The (0001) surface of nickel zinc silicide (Ni2ZnSi2) [P-3m1, trigonal] was studied in r2SCAN meta-GGA, where its non-dissociative H2O adsorption energy with the r2SCAN functional equals -0.33 eV. The (001) surface of Cu2NiO3 [Pmmn] was studied in r2SCAN meta-GGA, where its non-dissociative H2O adsorption energy with the r2SCAN functional equals -0.75 eV. The (311) surface of HfZrIr intermetallic [Fmmm, orthorhombic] was studied in r2SCAN meta-GGA, where its non-dissociative H2O adsorption energy with the r2SCAN functional equals -1.07 eV. The (100) surface of hafnium zirconium nitride (HfZr4N) [C2/c, monoclinic] was studied in r2SCAN meta-GGA, where its non-dissociative H2O adsorption energy with the r2SCAN functional equals -1.24 eV. Within r2SCAN meta-GGA, the (010) surface of SmIrIn2 intermetallic [Cmcm, orthorhombic] is found to have a non-dissociative H2O adsorption energy with the r2SCAN functional of -0.82 eV. Within r2SCAN meta-GGA, the (110) surface of Fe7Ni intermetallic [Im-3m, cubic] is found to have a non-dissociative H2O adsorption energy with the r2SCAN functional of -0.45 eV. Within r2SCAN meta-GGA, the (100) surface of Nb6GaSn intermetallic [Pm-3, cubic] is found to have a non-dissociative H2O adsorption energy with the r2SCAN functional of -0.87 eV. Within r2SCAN meta-GGA, the (001) surface of hafnium nitride (Hf8N5) [P-4m2, tetragonal] is found to have a non-dissociative H2O adsorption energy with the r2SCAN functional of -0.66 eV. Within r2SCAN meta-GGA, the (130) surface of Zr4GeN2 [Cmcm] is found to have a non-dissociative H2O adsorption energy with the r2SCAN functional of -0.86 eV. The (110) surface of Nb3Mo intermetallic [Fm-3m, cubic] was studied in r2SCAN meta-GGA, where its non-dissociative H2O adsorption energy with the r2SCAN functional equals -0.68 eV. Within r2SCAN meta-GGA, the (210) surface of niobium iridium silicide (NbIrSi) [Pnma, orthorhombic] is found to have a non-dissociative H2O adsorption energy with the r2SCAN functional of -1.09 eV. Within r2SCAN meta-GGA, the (130) surface of tantalum gallium carbide (Ta3GaC) [Cmcm, orthorhombic] is found to have a non-dissociative H2O adsorption energy with the r2SCAN functional of -0.86 eV. Within r2SCAN meta-GGA, the (10-10) surface of Hf5GaSn3 [P63/mcm] is found to have a non-dissociative H2O adsorption energy with the r2SCAN functional of -0.87 eV. The (01-18) surface of titanium niobium carbide (TiNbC2) [R-3m, rhombohedral] was studied in r2SCAN meta-GGA, where its non-dissociative H2O adsorption energy with the r2SCAN functional equals -0.62 eV. The (110) surface of Ti7Sn4 intermetallic [C2/m, monoclinic] was studied in r2SCAN meta-GGA, where its non-dissociative H2O adsorption energy with the r2SCAN functional equals -1.08 eV. Within r2SCAN meta-GGA, the (010) surface of barium cobalt silicide (BaCoSi2) [Cmcm, orthorhombic] is found to have a non-dissociative H2O adsorption energy with the r2SCAN functional of -0.72 eV. The (11-21) surface of hafnium copper germanide (Hf3Cu4Ge2) [P-62m, hexagonal] was studied in r2SCAN meta-GGA, where its non-dissociative H2O adsorption energy with the r2SCAN functional equals -1.20 eV. Within r2SCAN meta-GGA, the (010) surface of Pd5B [P21/c] is found to have a non-dissociative H2O adsorption energy with the r2SCAN functional of -0.54 eV. Within r2SCAN meta-GGA, the (11-20) surface of Hf2Sn intermetallic [P6_3/mmc, hexagonal] is found to have a non-dissociative H2O adsorption energy with the r2SCAN functional of -0.84 eV. Within r2SCAN meta-GGA, the (110) surface of TaNb8 [I4/mmm] is found to have a non-dissociative H2O adsorption energy with the r2SCAN functional of -0.67 eV. Within r2SCAN meta-GGA, the (110) surface of Zr4Cu3 [I4/mmm] is found to have a non-dissociative H2O adsorption energy with the r2SCAN functional of -1.10 eV. Within r2SCAN meta-GGA, the (101) surface of manganese boride (MnB4) [Pnnm, orthorhombic] is found to have a non-dissociative H2O adsorption energy with the r2SCAN functional of -0.31 eV. Within r2SCAN meta-GGA, the (31-1) surface of Nb2Cr2C3 [C2/m] is found to have a non-dissociative H2O adsorption energy with the r2SCAN functional of -0.76 eV. The (001) surface of Ag2Te2S [C2/m, monoclinic] was studied in r2SCAN meta-GGA, where its non-dissociative H2O adsorption energy with the r2SCAN functional equals -0.26 eV. Within r2SCAN meta-GGA, the (121) surface of Pr3Pd4Ge4 [Immm] is found to have a non-dissociative H2O adsorption energy with the r2SCAN functional of -0.85 eV. The (40-1) surface of NbW4 intermetallic [C2/m, monoclinic] was studied in r2SCAN meta-GGA, where its non-dissociative H2O adsorption energy with the r2SCAN functional equals -0.82 eV. The (10-10) surface of Nb2CAs MAX phase [P6_3/mmc, hexagonal] was studied in r2SCAN meta-GGA, where its non-dissociative H2O adsorption energy with the r2SCAN functional equals -0.91 eV. The (10-10) surface of zirconium iron antimonide (Zr5FeSb3) [P6_3/mcm, hexagonal] was studied in r2SCAN meta-GGA, where its non-dissociative H2O adsorption energy with the r2SCAN functional equals -1.07 eV.